Compound & Symmetry & Case & Functional & Remark & Formation energy ΔE_f with the Fermi level at the center of the bandgap [eV] \\
\hline
monoclinic C10H14N8O4S2 & P21/c, no. 14 & F at the O position (F_{O}), 4e (0.41, 0.54, 0.65), μ_i from equilibrium with the host's decomposition phases & r²SCAN+rVV10 with HSE06 band edges & - & 2.18 \\
Zn2TeSe & I-42d & interstitial Se, in the growth that favours it most & r²SCAN+rVV10 with HSE06 band edges & further charges may be stable & 2.45 \\
monoclinic Mg2ZnTe3 & Cc, no. 9 & Al at the Zn position (Al_{Zn}), under the most favorable growth conditions for the defect & r²SCAN+rVV10 with HSE06 band edges & - & 0.13 \\
MgSO4 & Cmcm & Li on Mg's site, in the growth that favours it most & r²SCAN with HSE06 band edges & further charges may be stable & -0.94 \\
Ag2PSe3 & P212121 & N on Se's site, site 4a at 0.24 0.2 0.79, in the growth that favours it most & r²SCAN with HSE06 band edges & further charges may be stable & 2.21 \\
orthorhombic SrCuScSe2S & Cmcm, no. 63 & Mg at the Sc position (Mg_{Sc}), under the most favorable growth conditions for the defect & r²SCAN with HSE06 band edges & - & 0.13 \\
monoclinic IrSb2 & P21/c, no. 14 & Ge at the Sb position (Ge_{Sb}), Wyck. 4e, frac. coords 0.16 0.64 0.32, defect's lowest-energy growth limit & r²SCAN with HSE06 band edges & - & 0.13 \\
orthorhombic Ca2PdO4 & Pbam, no. 55 & O self-interstitial (O_{i}), in equilibrium with the host's decomposition products & r²SCAN with HSE06 band edges & further charges may be stable & 1.19 \\
orthorhombic BaRh2Ge4S6 & Pbca, no. 61 & H in an interstitial position (H_{i}), under the most favorable growth conditions for the defect & r²SCAN with HSE06 band edges & further charges may be stable & 1.34 \\
monoclinic S2I2O11 & P21/c, no. 14 & Li in an interstitial position (Li_{i}), in equilibrium with the host's decomposition products & r²SCAN+rVV10 with HSE06 band edges & further charges may be stable & 0.98 \\
monoclinic Ba3S4I2 & C2/c, no. 15 & F at the I position (F_{I}), in equilibrium with the host's decomposition products & r²SCAN+rVV10 with HSE06 band edges & further charges may be stable & 1.31 \\
Ga3AlP4 & I-42m & C on P's site, in the growth that favours it most & r²SCAN with HSE06 band edges & - & 1.24 \\